crystal	symmetry	system	functional	remark	result
Ni₃InC	R3̄m	nitrogen on the carbon site (N_C), site fraction 1/7	PBEsol+DMFT	-	long-time d-shell moment in the paramagnet (maximum over sites) 0.057 μB; largest instantaneous d-shell magnetic moment 1.024 μB
Sn₄S₂OSe₃Te₂	Pm	-	MACE-MPA-0 (machine-learned potential)	doubtful: it includes the strain energy of another functional's geometry	E_mix (ref. Sn₄S₃Se₃Te₂ and Sn₄O₃Se₃Te₂, both Pm) 18.01 meV per atom
Y₂Cu₃InGa₄	C222	zinc on the gallium site (Zn_Ga) (site 1 of 3), site fraction 1/12	DFT (PBEsol)	-	substitutional energy 0.53 eV
CaRuRhC2	I-4m2	(100) surface, 3.7 Å film	r2SCAN meta-GGA	-	N(E) within ~0.2 eV of EF 0.307 states/eV per atom